triclinic Na3B7O12 (P-1, No. 2) by r2SCAN => 45 component of the elastic stiffness tensor in Voigt notation -3.6 GPa, 46 component of the elastic stiffness tensor in Voigt notation -0.5 GPa, 56 component of the elastic stiffness tensor in Voigt notation -7.6 GPa
monoclinic C3H6Br2Cu2N6 (P21/m, No. 11) by r2SCAN+rVV10 (remark: elastically unstable) => 44 component of the elastic stiffness tensor in Voigt notation -1.5 GPa, 55 component of the elastic stiffness tensor in Voigt notation 11.3 GPa, 66 component of the elastic stiffness tensor in Voigt notation 5.8 GPa, 15 component of the elastic stiffness tensor in Voigt notation -2.6 GPa, 25 component of the elastic stiffness tensor in Voigt notation -5.3 GPa, 35 component of the elastic stiffness tensor in Voigt notation -7.0 GPa
monoclinic Y2MnGe2 (C2/m, No. 12) by r2SCAN => 46 component of the elastic stiffness tensor in Voigt notation 1.6 GPa
orthorhombic YAsTe (Pnma, No. 62) by r2SCAN+rVV10 => 44 component of the elastic stiffness tensor in Voigt notation 48.7 GPa, 55 component of the elastic stiffness tensor in Voigt notation 42.2 GPa, 66 component of the elastic stiffness tensor in Voigt notation 70.7 GPa